TiZrHf2S8 [No. 10]
functional: PBE
remark: doubtful: it includes the strain energy of another functional's geometry
formation enthalpy: -1.55 eV per atom